First-principles data

Task: estimate the rSCAN result for trigonal Sn<sub>6</sub>SiC (space group P3m1) (remark: doubtful: it includes the strain energy of another functional's geometry).
Answer: energy of formation 0.51 eV per atom

Q: What does SCAN+rVV10 give for rhombohedral Sn<sub>3</sub>GePb<sub>10</sub> (space group R3m)?
A: The energy of formation is 0.11 eV per atom.

Q: What does mBEEF give for orthorhombic LaAsS (space group Pnma)?
A: The energy of formation is -1.83 eV per atom.

Task: estimate the DFT (r2SCAN) result for trigonal Mn<sub>2</sub>Ga<sub>2</sub>Si (space group P-3m1) (ferromagnetically ordered) (remark: doubtful: it includes the strain energy of another functional's geometry).
Answer: energy of formation -0.14 eV per atom

Q: What does TPSS give for cubic V<sub>3</sub>GaC (space group Pm-3m)?
A: The energy of formation is -0.32 eV per atom.

Q: What does DFT (r2SCAN) give for orthorhombic SrScAgTe<sub>3</sub> (space group Cmcm)?
A: The energy of formation is -1.28 eV per atom.

Task: estimate the PET-OMAD-S (machine-learned potential) result for Ga7N2P3As2 (space group R3m).
Answer: energy of formation -0.21 eV per atom

Task: estimate the DFT (LDA) result for Mg4Sn2STe5 (space group P3m1).
Answer: energy of formation -0.65 eV per atom

Task: estimate the AM05 result for orthorhombic Cs<sub>2</sub>Cu<sub>2</sub>ZrTe<sub>4</sub> (space group C222) (remark: doubtful: it includes the strain energy of another functional's geometry).
Answer: energy of formation -0.64 eV per atom

Q: What does hybrid DFT (HSE06) give for triclinic Ag<sub>2</sub>CdGeTe<sub>3</sub>S (space group P1) (P1 ordering, 50% unlike pairs)?
A: The energy of formation is -0.29 eV per atom.

Task: estimate the hybrid DFT (HSE06) result for tetragonal Ta<sub>2</sub>V (space group I4/mmm).
Answer: energy of formation 0.01 eV per atom

Task: estimate the r2SCAN+rVV10 result for hexagonal VIr<sub>7</sub> (space group P-6m2).
Answer: energy of formation -0.22 eV per atom

Q: What does DFT (r2SCAN) give for EuPdRuGe2 (space group I-4m2)?
A: The energy of formation is -0.72 eV per atom.

Q: What does AM05 give for Ag4Zn2TiGeS8 (space group C2) (remark: doubtful: it includes the strain energy of another functional's geometry)?
A: The energy of formation is -0.48 eV per atom.

Task: estimate the r2SCAN-L result for rhombohedral SnPS<sub>3</sub> (space group R-3) (remark: doubtful: it includes the strain energy of another functional's geometry).
Answer: energy of formation -0.36 eV per atom

Q: What does DFT-PBEsol give for orthorhombic Ti<sub>3</sub>NbSi<sub>2</sub> (space group Cmmm)?
A: The energy of formation is -0.72 eV per atom.

Q: What does r2SCAN+rVV10 give for trigonal Sn<sub>6</sub>CO<sub>2</sub> (space group P-31m)?
A: The energy of formation is 0.20 eV per atom.

Q: What does PET-OMat-S (machine-learned potential) give for trigonal CdHg<sub>5</sub>S<sub>2</sub>Te<sub>4</sub> (space group P3m1)?
A: The energy of formation is -0.16 eV per atom.

Q: What does PET-OMat-S (machine-learned potential) give for LaPt4In (space group Cmmm)?
A: The energy of formation is -0.81 eV per atom.

Task: estimate the MACE-MPA-0+D3(BJ) (machine-learned potential) result for orthorhombic C<sub>2</sub>N<sub>2</sub>Se (space group Cmce).
Answer: energy of formation 0.60 eV per atom

Q: What does PET-OMAD-S (machine-learned potential) give for trigonal Pb<sub>2</sub>Zn<sub>2</sub>SSe<sub>3</sub> (space group P3m1)?
A: The energy of formation is -0.45 eV per atom.

Task: estimate the r2SCAN+rVV10 result for SrHfSn2O6 (space group F-43m).
Answer: energy of formation -2.58 eV per atom

Q: What does SevenNet-l3i5 (machine-learned potential) give for monoclinic CoIr<sub>2</sub>Al<sub>4</sub> (space group C2/m)?
A: The energy of formation is -0.49 eV per atom.

Task: estimate the DFT (r2SCAN) result for tetragonal Ag<sub>6</sub>CdGa (space group P4/mmm).
Answer: energy of formation -0.01 eV per atom

Q: What does optPBE-vdW give for V3IrRh (space group Cmcm) (remark: doubtful: it includes the strain energy of another functional's geometry)?
A: The energy of formation is -0.29 eV per atom.

Q: What does MS1 give for monoclinic SnBr<sub>2</sub>I<sub>2</sub> (space group C2/c) (remark: doubtful: it includes the strain energy of another functional's geometry)?
A: The energy of formation is -0.61 eV per atom.

Task: estimate the hybrid DFT (HSE06) result for triclinic Li<sub>2</sub>HgSiSSe<sub>3</sub> (space group P1) (P1 ordering, 50% unlike pairs).
Answer: energy of formation -0.86 eV per atom

Task: estimate the LAK result for tetragonal Na<sub>3</sub>AsS<sub>4</sub> (sodium tetrathioarsenate) (space group I-42m) (remark: doubtful: it includes the strain energy of another functional's geometry).
Answer: energy of formation -0.94 eV per atom

Measurements on Cr2N (P-31m) find a formation enthalpy of -0.435 eV/atom (298 K).
Task: estimate the hybrid DFT (HSE06) result for beta-Cr2N (space group P-31m).
Answer: energy of formation 0.41 eV per atom

Experiment gives MoS2 (P63/mmc) a formation enthalpy of -275 kJ/mol (298 K).
Q: What does HSE06+D3(BJ) give for hexagonal MoS<sub>2</sub> (molybdenum(IV) sulfide) (space group P6<sub>3</sub>mc) (remark: doubtful: it includes the strain energy of another functional's geometry)?
A: The energy of formation is -0.70 eV per atom.

Task: estimate the DFT (r2SCAN) result for tetragonal FePt<sub>4</sub>Pd<sub>4</sub> (space group I4/mmm) (remark: doubtful: it includes the strain energy of another functional's geometry).
Answer: energy of formation -0.14 eV per atom

Task: estimate the hybrid DFT (HSE06) result for rhombohedral Sc<sub>5</sub>Hf<sub>3</sub>O<sub>8</sub> (space group R-3m).
Answer: energy of formation -2.60 eV per atom